{"formula": "amorphous gallium zinc oxide with an atomic Ga:Zn ratio of 2:1", "case": "O atom (neighbours Ga at 1.83 Å (which has 4 O), Ga at 1.90 Å (3 O), Zn at 2.09 Å (4 O); 2.79 Å from the defect) at interstitial H (charge -1; as H on metal; nearest metals Ga at 1.6 Å, Ga at 2.7 Å, Zn at 3.0 Å, Zn at 3.0 Å and Ga at 3.1 Å)", "xc": "r2SCAN", "remark": "such values missed their lab check; a learned potential made the glass; usually not the lowest form at this charge", "quadrupole coupling C_Q of ¹⁷O [MHz]": 5.32, "field-gradient asymmetry η": 0.75}
{"formula": "amorphous indium gallium oxide with an atomic In:Ga ratio of 1:5", "case": "O atom (bonded to 3 In and 1 Ga; 3.18 Å from the defect) at an O vacancy holding two H (charge +2; as one H on metal and a hydroxyl; the missing O was bonded to 3 Ga; nearest metals Ga at 1.9 Å, Ga at 2.2 Å, Ga at 2.3 Å, In at 3.5 Å and Ga at 3.7 Å)", "xc": "HSE06 on r2SCAN geometries", "remark": "such values missed their lab check; a learned potential made the glass", "quadrupole coupling C_Q of ¹⁷O [MHz]": -2.35}